Computed values

tetragonal CsReO4 (space group I41/amd), (0 0 1) surface plane, 14.7 Å thick film by BLYP (remark: doubtful: it includes the strain energy of another functional's geometry) → specific surface energy 0.1 J/m²
InGaTe3 (space group Cc), (0 1 0) surface plane, 12.8 Å thick film by HSE12s (remark: doubtful: it includes the strain energy of another functional's geometry) → specific surface energy 0.2 J/m²
SrAg2GaSi (space group I4mm), (1 0 0) surface plane, 4.4 Å thick film by SOGGA → specific surface energy 1.0 J/m²
LiBeN (space group P21/c), (0 0 1) surface plane, 4.7 Å thick film by N12 → specific surface energy 2.5 J/m²
MoCo3 (space group Pmmn), (1 0 0) surface plane, 8.0 Å thick film by GGA-PBEsol → specific surface energy 3.0 J/m²
Ga2PSb (space group P3m1), (11-20) surface plane, 6.1 Å thick film by HSE (remark: doubtful: it includes the strain energy of another functional's geometry) → specific surface energy 0.5 J/m²
BiInF6 (space group R-3), (11-20) surface plane, 11.7 Å thick film by LDA (remark: doubtful: it includes the strain energy of another functional's geometry) → specific surface energy 0.7 J/m²
RuPdP (space group F-43m), (1 1 0) surface plane, 9.8 Å thick film by MACE-MPA-0 (machine-learned potential) → specific surface energy 1.4 J/m²
orthorhombic perovskite ScCrO3, (0 0 1) surface plane, 7.5 Å thick film by PET-OMat-S+D3(BJ) (machine-learned potential) (remark: not the ground state) → specific surface energy 2.0 J/m²
NbW3 (space group Fm-3m), (1 1 0) surface plane, 6.7 Å thick film by PET-OMAD-S (machine-learned potential) → specific surface energy 3.2 J/m²
Pt7Ag5 (space group C2/m), (0 0 1) surface plane, 20.6 Å thick film by MACE-MPA-0 (machine-learned potential) → specific surface energy 1.2 J/m²
hcp Au (space group P63/mmc), (11-20) surface plane, 5.7 Å thick film by SevenNet-0 (machine-learned potential) → specific surface energy 0.8 J/m²; vs expt.: Au (Fm-3m): mean surface energy 1.39 J/m² (at melting point)
Y3ZnGa3Ge2 (space group P-62m), (10-10) surface plane, 18.3 Å thick film by HSE (remark: doubtful: it includes the strain energy of another functional's geometry) → specific surface energy 1.0 J/m²
ScHfP2 (space group I41/amd), (1 1 0) surface plane, 3.7 Å thick film by HISS (remark: doubtful: it includes the strain energy of another functional's geometry) → specific surface energy 1.6 J/m²
Ra2Sn (space group Fm-3m), (1 1 1) surface plane, 14.7 Å thick film by GGA-PBEsol → specific surface energy 0.3 J/m²
Sc3MnNi2 (space group P4/mmm), (1 1 0) surface plane, 8.8 Å thick film by GGA-PBEsol → specific surface energy 1.4 J/m²
Ca2NH (space group R-3m), (11-20) surface plane, 3.5 Å thick film by HISS (remark: doubtful: it includes the strain energy of another functional's geometry) → specific surface energy 1.0 J/m²
Pb2CGe (space group R3m), (11-20) surface plane, 6.1 Å thick film by GGA-PBEsol → specific surface energy -0.1 J/m²
Ag2CdSiSeTe3 (space group Cm), (010) surface, 17.5 Å film by HSE → specific surface energy 0.3 J/m²
CoPt2Ni4 (space group R3m), (11-20) surface plane, 5.2 Å thick film by r2SCAN+rVV10 (remark: doubtful: it includes the strain energy of another functional's geometry) → specific surface energy 2.4 J/m²
Sc2InN3 (space group Pmmn), (1 0 0) surface plane, 9.6 Å thick film by BEEF-vdW (remark: doubtful: it includes the strain energy of another functional's geometry) → specific surface energy 2.2 J/m²
IrRh2CoAl4 (space group R-3m), (10-10) surface plane, 3.6 Å thick film by GGA-PBEsol → specific surface energy 2.6 J/m²
PdNiCu2 (space group R-3m), (11-20) surface plane, 3.9 Å thick film by AM05 (remark: doubtful: it includes the strain energy of another functional's geometry) → specific surface energy 2.3 J/m²
Nb4NiInC2 (space group P-6m2), (11-20) surface, 6.2 Å film by r²SCAN → specific surface energy 2.3 J/m²
ScWN3 (space group P21/m), (0 0 1) surface plane, 15.0 Å thick film by HSE → specific surface energy 1.0 J/m²
SrZnRhSn2 (space group P4/nmm), (1 0 0) surface plane, 6.9 Å thick film by WC (remark: doubtful: it includes the strain energy of another functional's geometry) → specific surface energy 1.0 J/m²
ScCr2Te4 (space group C2/m), (0 0 1) surface plane, 12.2 Å thick film by SevenNet-0 (machine-learned potential) → specific surface energy 0.6 J/m²
PdNi2Al3 (space group P4/mmm), (1 0 1) surface plane, 5.5 Å thick film by MACE-MPA-0 (machine-learned potential) → specific surface energy 1.9 J/m²
BaRuP (space group P4/nmm), (101) surface, 7.4 Å film by HSE (remark: doubtful: it includes the strain energy of another functional's geometry) → specific surface energy 0.9 J/m²
CrAu8Ag2 (space group P-1), (0 0 1) surface plane, 15.1 Å thick film by GGA-PBEsol (remark: not the ground state) → specific surface energy 1.3 J/m²
V2Ru (space group Cmcm), (0 0 1) surface plane, 10.5 Å thick film by GGA-PBEsol → specific surface energy 3.0 J/m²
Ti3V2N4 (space group C2/m), (001) surface, 12.4 Å film by HSE12s (remark: doubtful: it includes the strain energy of another functional's geometry) → specific surface energy 2.8 J/m²